DFT results

At the r²SCAN level, Na2Gd2Ti3O10 (space group I4/mmm) shows a heat of formation of -3.21 eV/atom. At the r²SCAN level, 121Sb Mössbauer spectroscopy of orthorhombic Bi$_{2}$NiSbO$_{8}$ (space group Cmmm, no. 65) shows a δ(Sb) relative to InSb of 7.07 mm/s, a Mössbauer quadrupole coupling of antimony of 2.98 mm/s, an EFG tensor eigenvalue V$_{zz}$ for Sb of -6.79 ×10²¹ V/m² and a η$_{Q}$(Sb) of 0.38.